First-principles data

Formula; Symmetry; Case; Method; Remark; Result
VSi2; No. 180; random vacancies on the Si sublattice, 5% of Si sites, equivalent to 3.2 per 100 total lattice sites, no thermal vibrations, isotropic average; PBEsol + Kubo-Greenwood; "not checked against measurements; the host has few or slow carriers, so it may be off severalfold"; "residual resistivity 127 μΩ cm; residual resistivity per defect concentration 40 μΩ cm per % of sites"
CuAl2; No. 140; aluminum atoms randomly occupying copper lattice sites, 9% of Cu sites, equivalent to 2.9 per 100 total lattice sites, no thermal vibrations, isotropic average; PBEsol + Kubo-Greenwood; "not checked against measurements; the extrapolation to zero broadening is over 20% unsure; may be somewhat high, as the method gives the perfect crystal a resistivity too"; "residual resistivity 3.0 μΩ cm; residual resistivity per defect concentration 1.1 μΩ cm per % of sites"
NiSi; Pnma; randomly placed Pt atoms on Ni sites, 6.2 per 100 lattice sites, or 12% of the Ni sites, atoms at rest, averaged over directions; LDA + Kubo-Greenwood on PBEsol geometries; "not checked against measurements; the extrapolation to zero broadening is over 20% unsure"; "residual resistivity 12.5 μΩ cm; residual resistivity per defect concentration 2.0 μΩ cm per % of sites"
MoSi2; No. 139; random vacancies on the Si sublattice, 18% of Si sites, equivalent to 12.2 per 100 total lattice sites, no thermal vibrations, isotropic average; PBEsol + Kubo-Greenwood; "not checked against measurements; over 15% unsure, as the sampled cells differ; the host has few or slow carriers, so it may be off severalfold; the lattice partly rebuilt itself on relaxing; a cell changed shape, which a film might not allow; not fully relaxed"; "residual resistivity 246 μΩ cm; residual resistivity per defect concentration 20 μΩ cm per % of sites"
TiC; No. 225; nitrogen atoms randomly occupying carbon lattice sites, 24% of C sites, equivalent to 12.0 per 100 total lattice sites, no thermal vibrations, isotropic average; r2SCAN + Kubo-Greenwood on PBEsol geometries; "not checked against measurements; the extrapolation to zero broadening is over 20% unsure; unreliable and perhaps mostly an artifact, as the method gives even the perfect crystal a sizable resistivity"; "residual resistivity 14.5 μΩ cm; residual resistivity per defect concentration 1.2 μΩ cm per % of sites"
non-crystalline Al5Mo; -; liquid-quenched, without atomic vibrations; PBEsol + Kubo-Greenwood; "the same calculation in r2SCAN missed its lab check on glasses; a learned potential made the glass"; residual resistivity 208 μΩ cm
CuAl; No. 12; random vacancies on the Al sublattice, 24% of Al sites, equivalent to 12.0 per 100 total lattice sites, no thermal vibrations, isotropic average; r2SCAN + Kubo-Greenwood on PBEsol geometries; "not checked against measurements; the lattice partly rebuilt itself on relaxing; a cell changed shape, which a film might not allow; not fully relaxed"; "residual resistivity 51.3 μΩ cm; residual resistivity per defect concentration 4.3 μΩ cm per % of sites"
Pd2Si; No. 189; random vacancies on the Pd sublattice, 5% of Pd sites, equivalent to 3.2 per 100 total lattice sites, no thermal vibrations, isotropic average; LDA + Kubo-Greenwood on PBEsol geometries; "not checked against measurements; the extrapolation to zero broadening is over 20% unsure; part may come from the host's own distortion"; "residual resistivity 27.5 μΩ cm; residual resistivity per defect concentration 8.7 μΩ cm per % of sites"
Mo3Si; No. 223; molybdenum atoms randomly occupying silicon lattice sites, 48% of Si sites, equivalent to 12.0 per 100 total lattice sites, no thermal vibrations, isotropic average; LDA + Kubo-Greenwood on PBEsol geometries; not checked against measurements; "residual resistivity 70.9 μΩ cm; residual resistivity per defect concentration 5.9 μΩ cm per % of sites"
Al2Ti; No. 65; random vacancies on the Al sublattice, 9% of Al sites, equivalent to 6.2 per 100 total lattice sites, no thermal vibrations, isotropic average; r2SCAN + Kubo-Greenwood on PBEsol geometries; not checked against measurements; "residual resistivity 94.1 μΩ cm; residual resistivity per defect concentration 15 μΩ cm per % of sites"
RhAl; No. 221; randomly distributed N interstitials, concentration of 6.1 per 100 host sites, no thermal vibrations, isotropic average; r2SCAN + Kubo-Greenwood on PBEsol geometries; "not checked against measurements; a cell changed shape, which a film might not allow; not fully relaxed"; "residual resistivity 177 μΩ cm; residual resistivity per defect concentration 29 μΩ cm per % of sites"
Al3Ti; No. 139; aluminum atoms randomly occupying titanium lattice sites, D0₂₂ structure, 6.2 defects per 100 lattice sites, i.e. 25% of the Ti sublattice, static lattice, directionally averaged; LDA + Kubo-Greenwood on PBEsol geometries; not checked against measurements; "residual resistivity 116 μΩ cm; residual resistivity per defect concentration 19 μΩ cm per % of sites"
Mo; Im-3m; randomly placed interstitial H atoms, 12.0 per 100 lattice sites, atoms at rest, averaged over directions; PBEsol + Kubo-Greenwood; not checked against measurements; "residual resistivity 9.6 μΩ cm; residual resistivity per defect concentration 0.80 μΩ cm per % of sites"
TaC; No. 225; silicon atoms randomly occupying tantalum lattice sites, 24% of Ta sites, equivalent to 12.0 per 100 total lattice sites, no thermal vibrations, isotropic average; PBEsol + Kubo-Greenwood; not checked against measurements; "residual resistivity 91.8 μΩ cm; residual resistivity per defect concentration 7.6 μΩ cm per % of sites"
W; No. 229; silicon atoms randomly occupying tungsten lattice sites, concentration of 12.0 per 100 host sites, no thermal vibrations, isotropic average; r2SCAN + Kubo-Greenwood on PBEsol geometries; "not checked against measurements; spin-orbit coupling, which is left out, would probably raise it"; "residual resistivity 122 μΩ cm; residual resistivity per defect concentration 10 μΩ cm per % of sites"
WC; P-6m2; randomly placed C vacancies, 11.8 per 100 lattice sites, or 24% of the C sites, atoms at rest, averaged over directions; PBEsol + Kubo-Greenwood; not checked against measurements; "residual resistivity 164 μΩ cm; residual resistivity per defect concentration 14 μΩ cm per % of sites"
RuAl; Pm-3m; randomly placed Cu atoms on Ru sites, 6.1 per 100 lattice sites, or 12% of the Ru sites, atoms at rest, averaged over directions; LDA + Kubo-Greenwood on PBEsol geometries; not checked against measurements; "residual resistivity 26.9 μΩ cm; residual resistivity per defect concentration 4.4 μΩ cm per % of sites"
Rh; Fm-3m; randomly placed interstitial C atoms, 12.0 per 100 lattice sites, atoms at rest, averaged over directions; PBEsol + Kubo-Greenwood; not checked against measurements; "residual resistivity 18.2 μΩ cm; residual resistivity per defect concentration 1.5 μΩ cm per % of sites"
Mo3Al; No. 223; random vacancies on the Mo sublattice, 16% of Mo sites, equivalent to 12.0 per 100 total lattice sites, no thermal vibrations, isotropic average; LDA + Kubo-Greenwood on PBEsol geometries; not checked against measurements; "residual resistivity 153 μΩ cm; residual resistivity per defect concentration 13 μΩ cm per % of sites"
Al8Mo3; No. 12; random vacancies on the Al sublattice, 8% of Al sites, equivalent to 6.1 per 100 total lattice sites, no thermal vibrations, isotropic average; r2SCAN + Kubo-Greenwood on PBEsol geometries; "not checked against measurements; unreliable and perhaps mostly an artifact, as the method gives even the perfect crystal a sizable resistivity; the host has few or slow carriers, so it may be off severalfold"; "residual resistivity 1020 μΩ cm; residual resistivity per defect concentration 170 μΩ cm per % of sites"
Al3Nb; No. 139; niobium atoms randomly occupying aluminum lattice sites, D0₂₂ structure, 3.1 defects per 100 lattice sites, i.e. 4% of the Al sublattice, static lattice, directionally averaged; r2SCAN + Kubo-Greenwood on PBEsol geometries; "not checked against measurements; over 15% unsure, as the sampled cells differ; the true value may be far higher, owing to localization; the host has few or slow carriers, so it may be off severalfold"; "residual resistivity 434 μΩ cm; residual resistivity per defect concentration 140 μΩ cm per % of sites"
Ta; No. 229; aluminum atoms randomly occupying tantalum lattice sites, concentration of 3.0 per 100 host sites, no thermal vibrations, isotropic average; r2SCAN + Kubo-Greenwood on PBEsol geometries; not checked against measurements; "residual resistivity 15.8 μΩ cm; residual resistivity per defect concentration 5.3 μΩ cm per % of sites"
Al; No. 225; silicon atoms randomly occupying aluminum lattice sites, concentration of 12.0 per 100 host sites, no thermal vibrations, isotropic average; LDA + Kubo-Greenwood on PBEsol geometries; not checked against measurements; "residual resistivity 4.7 μΩ cm; residual resistivity per defect concentration 0.39 μΩ cm per % of sites"
non-crystalline Ru80Al20; -; liquid-quenched, without atomic vibrations; LDA + Kubo-Greenwood on PBEsol geometries; "the same calculation in r2SCAN missed its lab check on glasses; one sample is partly crystalline; a learned potential made the glass"; residual resistivity 119 μΩ cm